Simulation summary

compound & case & theory & remark & 298 K enthalpy referenced to the isolated reactants [kJ mol⁻¹] \\
\hline
intermediate in the gas-phase ligand metathesis HfF₄ + Al(CH₃)₃ → Hf(CH₃)F₃ + Al(CH₃)₂F & singlet, with both the old and the new bonds & ωB97M-V//ωB97X-D3(BJ) & not checked against measurements & -94.5 \\
intermediate of the gas-phase protolysis Mo(CH2CHCH2)Cp(CO)2 + HCl → MoCpCl(CO)2 + CH3CHCH2 & singlet, whose only reacting bonds are the old Mo-C and the new H-C & PBE0-D3(BJ)//ωB97X-D3(BJ) & not checked against measurements & 86.7 \\
the product complex of the gas-phase abstraction TiI4 + SiCl3 → TiI3 + SiCl3I & doublet & ωB97M-V//ωB97X-D3(BJ) & not checked against measurements & -149.1 \\
reactant complex of the gas-phase abstraction MoH2Cp2 + O → MoHCp2 + OH & triplet & PW6B95-D3(BJ)//ωB97X-D3(BJ) & not checked against measurements & -125.3 \\